Simulation summary

According to optB88-vdW, Mo substituting for Cr in FrCrN2 (Fd-3m) (1 in 8) has a density of states within about 0.4 eV of the Fermi level of 0.433 states/eV per atom.

According to DFT-HSE06, W4Mo3CrC8 (Amm2) has a density of states within about 0.4 eV of the Fermi level of 0.143 states/eV per atom.

At the HSEsol level, the Al$_{Ga}$ defect in SrMgPd$_{2}$Ga (#119) (sublattice concentration 1/5) shows a density of states within about 0.4 eV of the Fermi level of 0.385 states/eV per atom.

At the DFT-r2SCAN level, the Pt$_{Sn}^{0}$ defect in La$_{2}$Pt$_{3}$Sn (#194) (36-site supercell) shows a density of states within about 0.4 eV of the Fermi level of 0.662 states/eV per atom.

At the r2SCAN+D3(BJ) level, Sb substituting for Se (site 1 of 3) in Nb2Mo2S5Se3 (P1) (1 in 6) shows a density of states within about 0.4 eV of the Fermi level of 0.524 states/eV per atom.

According to HSEsol, the V$_{Sc}^{0}$ defect in Sc$_{2}$IrInO$_{8}$ (#65) (24-site supercell) has a density of states within about 0.4 eV of the Fermi level of 0.237 states/eV per atom.

According to r2SCAN+SOC, LaPt4Zn (Cmmm) has a density of states within about 0.4 eV of the Fermi level of 0.430 states/eV per atom.

According to DFT (LDA), the Cu$_{Pt}$ defect in Mg$_{6}$PtGa$_{2}$ (#189) (16.7% Cu doping) has a density of states within about 0.4 eV of the Fermi level of 0.348 states/eV per atom.

According to HISS, GaAl$_{2}$C (#194) (remark: doubtful) has a density of states within about 0.4 eV of the Fermi level of 0.133 states/eV per atom.

At the HSEsol level, the Zn$_{Ti}$ defect in Ti$_{2}$Ag (#139) (sublattice concentration 1/18) shows a density of states within about 0.4 eV of the Fermi level of 0.417 states/eV per atom.

According to PBEsol+D3(BJ), Sb substituting for Ge (next to 2 C and 2 Ge) in Ge4SiC (I-4m2) (1 in 20) has a density of states within about 0.4 eV of the Fermi level of 0.155 states/eV per atom.

According to DFT-r2SCAN, the V$_{Al}^{0}$ defect (site 3 of 4) in In$_{2}$Al$_{2}$N$_{3}$As (#6) (32-site supercell) (remark: doubtful) has a density of states within about 0.4 eV of the Fermi level of 0.180 states/eV per atom.

According to DFT-PBEsol, Pt$_{3}$PdTe$_{8}$ (#12) has a density of states within about 0.4 eV of the Fermi level of 0.405 states/eV per atom.

According to SCAN, Re substituting for Si in Co2HfSi2 (I4/mmm) (1 in 10) has a density of states within about 0.4 eV of the Fermi level of 0.546 states/eV per atom.

According to DFT-PBEsol, a neutral B interstitial in Au2Ag3 (C2/m) (30-atom cell) has a density of states within about 0.4 eV of the Fermi level of 0.280 states/eV per atom.

According to DFT-HSE06, the Pb$_{Nb}$ defect in ordered Ta$_{0.5}$Nb$_{0.5}$W (#216) (sublattice concentration 1/8) (remark: doubtful) has a density of states within about 0.4 eV of the Fermi level of 0.584 states/eV per atom.

At the DFT-r2SCAN level, the V$_{Sc}^{0}$ defect in Sc$_{2}$Zn$_{2}$Sn (#127) (30-site supercell) shows a density of states within about 0.4 eV of the Fermi level of 0.534 states/eV per atom.

At the r2SCAN-L level, Zr4GaSb (P4/mcc) shows a density of states within about 0.4 eV of the Fermi level of 0.706 states/eV per atom.

At the DFT (LDA) level, the Fe$_{Nb}^{0}$ defect in FeNbF$_{6}$ (#225) (32-site supercell) shows a density of states within about 0.4 eV of the Fermi level of 0.570 states/eV per atom, a spin polarisation near the Fermi level of -87.91 %, a net spin moment of the cell of 19 μB and a largest spin moment on one atom of 3.873 μB.

At the DFT-HSE06 level, Si substituting for Sn (site 4 of 4) in Au5Cu3Sn8 (P-3m1) (1 in 24) shows a density of states within about 0.4 eV of the Fermi level of 0.301 states/eV per atom.

At the DFT-HSE06 level, the Pt$_{Au}^{0}$ defect in Sr$_{2}$Pt$_{3}$AuSi$_{4}$ (#115) (40-site supercell) shows a density of states within about 0.4 eV of the Fermi level of 0.348 states/eV per atom.

According to DFT-HSE06, the Pt$_{Pd}$ defect in PdNi$_{3}$GeSi$_{3}$ (#146) (sublattice concentration 1/4) has a density of states within about 0.4 eV of the Fermi level of 0.272 states/eV per atom.

According to DFT (LDA), the Zr$_{i}^{0}$ defect in Zr$_{2}$InGa$_{2}$ (#127) (30-site supercell) has a density of states within about 0.4 eV of the Fermi level of 0.536 states/eV per atom.

According to DFT-PBEsol, the Fe$_{Mn}$ defect in Heusler MnCo$_{2}$Ge (sublattice concentration 1/8) has a density of states within about 0.4 eV of the Fermi level of 0.420 states/eV per atom, a net spin moment of the cell of 41 μB and a largest spin moment on one atom of 3.028 μB.

At the DFT-PBEsol level, Sc$_{3}$Te$_{4}$ (#65) shows a density of states within about 0.4 eV of the Fermi level of 0.377 states/eV per atom.

According to HISS+SOC, the V$_{N}^{0}$ defect in Ta$_{4}$Al$_{2}$CN (#164) (32-site supercell) has a density of states within about 0.4 eV of the Fermi level of 0.293 states/eV per atom.

At the MS-B86bl level, a neutral Sn vacancy in SnGe6Si (R3) (32-atom cell) shows a density of states within about 0.4 eV of the Fermi level of 0.256 states/eV per atom.

According to rVV10, the As$_{Se}$ defect (site 1 of 2) in PtSSe (#12) (sublattice concentration 1/8) (remark: doubtful: it relaxed to a cell whose proportions differ from the given one's by over 8%) has a density of states within about 0.4 eV of the Fermi level of 0.221 states/eV per atom.

According to DFT-PBEsol, Y$_{3}$ScPt$_{12}$ (#123) has a density of states within about 0.4 eV of the Fermi level of 0.623 states/eV per atom.

According to DFT (LDA), a neutral Ti-on-Co antisite in TiCo2Al3 (P4/mmm) (24-atom cell) has a density of states within about 0.4 eV of the Fermi level of 0.718 states/eV per atom.

At the DFT-PBEsol level, IrFe$_{4}$Ru$_{4}$ (#139) shows a density of states within about 0.4 eV of the Fermi level of 1.190 states/eV per atom, a spin polarisation near the Fermi level of -16.35 %, a largest spin moment on one atom of 1.469 μB and an energy of mixing from IrRu8 and IrFe8 in the I4/mmm structure of 30.80 meV/atom.

According to DFT-r2SCAN, the Mn$_{Fe}$ defect in RuFeP$_{2}$ (#26) (sublattice concentration 1/8) has a density of states within about 0.4 eV of the Fermi level of 0.347 states/eV per atom, a spin polarisation near the Fermi level of -19.07 %, a net spin moment of the cell of 2.055 μB and a largest spin moment on one atom of 0.710 μB.